Q: What does r²SCAN give for an O atom (neighbours Ga at 1.86 Å (which has 4 O), In at 2.03 Å (4 O), Zn at 2.14 Å (4 O); 2.02 Å from the defect) at an O vacancy holding one H (charge +1; as H on metal; the missing O was bonded to 1 In, 2 Ga and 1 Zn; nearest metals Ga at 2.0 Å, Ga at 2.0 Å, Zn at 2.1 Å, In at 2.4 Å and Zn at 3.7 Å) in amorphous InGaZnO4 of low density (5.24 g/cm³) (remark: such values missed their lab check; a learned potential made the glass; the structure isn't a minimum in HSE06; the sign means little, as η is near 1)?
A: The quadrupole coupling C_Q of ¹⁷O is 5.20 MHz and the field-gradient asymmetry η is 1.